DFT results

amorphous Ga-Zn oxide (Ga:Zn = 5:1), Ga atom (with a share of the trapped electrons; neighbours O at 1.86, 1.95 and 1.96 Å; H at 1.90 Å; nearest metal Ga at 2.48 Å; 1.52 Å from the defect) at an O vacancy holding one H (charge -1; as H on metal; the missing O was bonded to 3 Ga; nearest metals Ga at 1.5 Å, Ga at 1.7 Å, Ga at 2.1 Å, Ga at 3.2 Å and Ga at 3.4 Å); LAK ΔSCF on r2SCAN geometries (remark: not checked against measurements; a learned potential made the glass; metals trap two of the electrons, and in HSE06 such forms are almost never as stable as charge +1; without the cell's charged background, about 0.2 eV higher per unit of positive charge); core-level Ga 2p binding-energy shift (relative to its element's mean in the defect-free film): -0.78 eV
iridium (Ir) in Fm3̄m, no. 225, substitutional Pd solute on the Ir site at a coherent (111) twin boundary; PBEsol on r2SCAN geometries (remark: not checked against measurements); segregation energy (on the site nearest the fault plane, negative if bound): -0.095 eV
wurtzite AlN with 16.7% Mg and 16.7% Zr on the cation sublattice, (0001) film at -2% biaxial strain, one quasi-random Al32Mg8Zr8N48 cell, single domain; PBEsol (remark: not checked against measurements); elastic constant C11: 302 GPa; elastic constant C12: 149 GPa; elastic constant C13: 121 GPa; elastic constant C33: 259 GPa; elastic constant C44: 77 GPa
AlN(101̄0) passivated with one NH₂ group on every outermost Al and one H atom on every outermost N, band of the antisymmetric N-H stretch of weakly hydrogen-bonded NH2 bonded to Al (4 modes per cell) at the reacting site after the step N-H* + MoO2Cl2 → N-MoO2Cl* + HCl, 0.9 nm² cell; PBEsol (remark: not checked against measurements; the product may have lower forms); infrared intensity (per cell, field normal to the surface): 9.8 km/mol